Computed values

When Ir2 Nb1 V1 (No. 123) is calculated with TM, the formation energy is -0.5 eV per atom.

When Ga1 La2 Sb1 Te6 (No. 8) is calculated with DFT-LDA, the formation energy is -0.7 eV per atom.

When Ca10 Cd1 Mg1 (No. 139) is calculated with DFT (PBEsol), the formation energy is -0.1 eV per atom.

When La1 Li1 S8 Y4 (No. 82) is calculated with HSE06 hybrid DFT, the formation energy is -2.2 eV per atom.

We ran r2SCAN meta-GGA on Au3 In1 (No. 221) and found that its formation energy is -0.1 eV per atom.

When AgSiP (R3m) is calculated with HSE06 hybrid DFT, the formation energy is -0.1 eV per atom.

We ran optB88-vdW on B4 Ta2 V1 (No. 71) (remark: doubtful: it includes the strain energy of another functional's geometry) and found that its formation energy is -0.7 eV per atom.

We ran DFT-LDA on Cl2 O2 Sn2 Zn1 (No. 12) (remark: doubtful: it includes the strain energy of another functional's geometry) and found that its formation energy is -1.5 eV per atom.

We ran HSE06 hybrid DFT on Cu2 Pt3 (No. 166) and found that its formation energy is -0.2 eV per atom.

Experimentally, La2 Se3 (I-43d) has a formation enthalpy of -933.5 kJ/mol. When La2 Se3 (No. 15) is calculated with PET-MAD-S 1.6 (machine-learned potential), the formation energy is -2.3 eV per atom.

We ran RPA@r2SCAN on InSbCl6 (P312) and found that its formation energy is -1.1 eV per atom.

When Cs1 S2 Sn1 Te1 (No. 1) is calculated with DFT (PBEsol), the formation energy is -0.6 eV per atom.

We ran DFT-LDA on BaPd2P2 (P4/mmm) and found that its formation energy is -0.9 eV per atom.

When Mo2 Se3 Te5 W2 (No. 6) is calculated with r2SCAN+rVV10, the formation energy is -0.4 eV per atom.

We ran DFT (PBEsol) on Al2 Pt9 Sn1 (No. 164) and found that its formation energy is -0.6 eV per atom.

When HfVSi2O7 (C2) is calculated with BEEF-vdW, the formation energy is -2.8 eV per atom.